{"formula": "FeRuIn2O6", "sg": "R3, rhombohedral", "xc": "MACE-MPA-0 (machine-learned potential)", "incompressibility [GPa]": 143}